{"compound": "Zr(NMe2)4 adsorbed on β-Si3N4(0001) with 6.0 OH and 6.0 NH per nm²", "system": "coverage 0.67 per nm², reacted: ZrC8H25N4 (with H from the surface, on O)", "method": "ωB97M-V//r2SCAN+rVV10", "remark": "not checked against measurements; the surface is metastable, as it has a lower form; other products may be lower", "reactive adsorption energy from the gas (negative if exothermic) [eV]": -2.21}
{"compound": "WF₆ adsorbed on hydroxylated MgO(111) having 13.1 bridging OH/nm²", "system": "coverage 1.09 per nm², reacted: split into WOF5 (with O from the surface, unbound) and F (on Mg), 1 W-F bond opened", "method": "rev-vdW-DF2//r2SCAN+rVV10", "remark": "not checked against measurements; other products may be lower", "reactive adsorption energy from the gas (negative if exothermic) [eV]": -2.13}
{"compound": "adsorbed XeF₂ on fluorinated bixbyite-phase Y₂O₃(111) with a bridging F density of 3.1 nm⁻²", "system": "coverage 0.52 per nm², reacted: split into Xe (on Y) and 2 × F (on Y), 2 Xe-F bonds opened", "method": "RPBE-D3//r2SCAN+rVV10", "remark": "not checked against measurements; other products may be lower", "reactive adsorption energy from the gas (negative if exothermic) [eV]": -2.73}
{"compound": "Zr(NEtMe)4 adsorbed on fluorinated rutile SnO2(110), with 4.7 terminal F and 4.7 bridging F per nm²", "system": "coverage 0.58 per nm², reacted: its Zr on 2 F, rearranged, and in the adsorbate 1 N-N bond formed", "method": "rev-vdW-DF2//r2SCAN+rVV10", "remark": "not checked against measurements; electrons probably enter the slab's conduction band, so it's sensitive to the cell and method; depends on the slab's thickness; other products may be lower", "reactive adsorption energy from the gas (negative if exothermic) [eV]": -4.11}
{"compound": "InMe3 adsorbed on Si(111), with one OH on each top Si atom", "system": "coverage 0.87 per nm², reacted: split into InC2H7O (with OH from the surface, unbound) and CH3 (on Si), 1 In-C bond opened", "method": "r2SCAN+rVV10", "remark": "not checked against measurements; an idealized termination; other products may be lower", "reactive adsorption energy from the gas (negative if exothermic) [eV]": -1.14}
{"compound": "H2O2 adsorbed on bare GaN(10-10)", "system": "coverage 1.01 per nm², reacted: split into O2H (on Ga) and H (on N), 1 O-H bond opened", "method": "ωB97M-V//r2SCAN+rVV10", "remark": "not checked against measurements; other products may be lower", "reactive adsorption energy from the gas (negative if exothermic) [eV]": -2.95}
{"compound": "ClF3 adsorbed on bare Cu2O(111)", "system": "coverage 0.81 per nm², reacted: split into Cl (on Cu) and 3 × F (on Cu), 3 Cl-F bonds opened", "method": "rev-vdW-DF2//r2SCAN+rVV10", "remark": "not checked against measurements; its spin isn't that in which it was relaxed; the gap nearly closes, so it's sensitive to the cell and method; distant slab atoms move, so it may depend on the cell's size; the surface is metastable, as it has a lower form", "reactive adsorption energy from the gas (negative if exothermic) [eV]": -7.07}
{"compound": "GeH₄ on the rutile TiO₂ (110) surface, bare", "system": "coverage 0.87 per nm², reacted: split into GeH3 (on O) and H (on O), 1 Ge-H bond opened", "method": "RPBE-D3//r2SCAN+rVV10", "remark": "not checked against measurements; electrons probably enter the slab's conduction band, so it's sensitive to the cell and method; depends on the slab's thickness; other products may be lower", "reactive adsorption energy from the gas (negative if exothermic) [eV]": -0.68}
{"compound": "ClF₃ on the chlorinated (-111) surface of monoclinic HfO₂, carrying 2.3 terminal and 6.9 bridging Cl per nm²", "system": "coverage 0.76 per nm², reacted: split into F2Cl2 (with Cl from the surface, on Hf) and F (on Hf), 1 Cl-F bond opened", "method": "r2SCAN+rVV10", "remark": "not checked against measurements; other products may be lower", "reactive adsorption energy from the gas (negative if exothermic) [eV]": -1.51}
{"compound": "atomic N on AlN(0001) with three OH and one H₂O per four top Al atoms", "system": "coverage 1.00 per nm², reacted: NH (with H from the surface, on O)", "method": "HSE06-D3//r2SCAN+rVV10", "remark": "not checked against measurements; the slab has an unscreened polarization field; the surface is metastable, as it has a lower form; other products may be lower", "reactive adsorption energy from the gas (negative if exothermic) [eV]": -1.89}
{"compound": "HNMe2 adsorbed on chlorinated α-Al2O3(0001), with 5.1 terminal Cl and 5.1 bridging OH per nm²", "system": "coverage 0.73 per nm², reacted: C2H8N (with H from the surface, unbound)", "method": "ωB97M-V//r2SCAN+rVV10", "remark": "not checked against measurements; other products may be lower", "reactive adsorption energy from the gas (negative if exothermic) [eV]": -2.12}
{"compound": "SiMe2(NMe2)2 adsorbed on bare TiN(111), ending in Ti", "system": "coverage 1.08 per nm², reacted: split into SiC4H10N (on Ti), 2 × H (on Ti) and C2H6N (on Ti), 1 Si-N and 2 C-H bonds opened", "method": "rev-vdW-DF2", "remark": "the same calculation in r2SCAN+rVV10 missed its lab check; other products may be lower", "reactive adsorption energy from the gas (negative if exothermic) [eV]": -6.17}